Compound & Case & Functional & Remark & Result \\
\hline
rutile TiO2 & (110) film strained 25% of the way to the lattice of SnO2, space group Ima2, the ideal rutile cell's axes a ≤ b, single domain at 0 K and fixed strain & DFT (LDA) & the same calculation in r2SCAN+rVV10 missed its lab check; functionals disagree on whether it's polar; the cell is polar, so this may be a frozen ferroelectric's response; its symmetry isn't settled; undoped rutile TiO2 comes out much too soft & Tr(ε_static)/3 500; out-of-plane static dielectric constant 142; static relative permittivity along the a axis 187; static dielectric tensor component εbb 187; static relative permittivity along the c axis 1130 \\
monoclinic (P21/c) phase of ZrO2 doped with Ce at 6.25% of cation sites in a planar arrangement filling adjacent cation layers in sequence, perpendicular to the polar phase's c axis & stress-free, Zr30Ce2O64 cell & DFT (PBEsol) & - & mean strain-clamped static permittivity, electronic plus ionic 21.5; lowest principal low-frequency permittivity at constant strain, electronic plus ionic 17.8; second-largest principal static permittivity at constant strain 22.3; maximum principal value of the clamped static dielectric tensor (constant strain) 24.3 \\
tetragonal Hf0.5Zr0.5O2:La,Ta (P42/nmc, 6.25% La and 6.25% Ta relative to all cations) & clamped to the polar phase's (001) plane at -2% biaxial strain, in its own lowest orientation, one quasi-random Hf14Zr14La2Ta2O64 cell & DFT (r2SCAN) & the same calculation in r2SCAN+rVV10 missed its lab check; the tetragonal cell is distorted, and is tetragonal only on average; functionals disagree widely & mean strain-clamped static permittivity, electronic plus ionic 28.7; total (electronic + ionic) out-of-plane dielectric constant at fixed strain, with the fourfold axis normal to the film 19.1; lowest principal low-frequency permittivity at constant strain, electronic plus ionic 19.0; second-largest principal static permittivity at constant strain 32.4; maximum principal value of the clamped static dielectric tensor (constant strain) 34.6 \\
ZrO2 with the monoclinic P21/c structure and 9.38% cationic substitution by Ti & stress-free, one quasi-random Zr29Ti3O64 cell & DFT (PBEsol) & - & mean strain-clamped static permittivity, electronic plus ionic 22.1; lowest principal low-frequency permittivity at constant strain, electronic plus ionic 17.6; second-largest principal static permittivity at constant strain 23.0; maximum principal value of the clamped static dielectric tensor (constant strain) 25.7 \\